DFT results

Crystal; Space group; Case; Theory; Result
rhombohedral Y2ReIr3; R-3m; face: (0 1 2); r²SCAN; E_surf of the energetically most favourable (012) termination 1.59 J/m2
La3CO2; P-3m1; face: (0 1 2); r²SCAN; "E_surf of the energetically most favourable (012) termination 0.75 J/m2; work function of the most stable (012) termination 2.39 eV"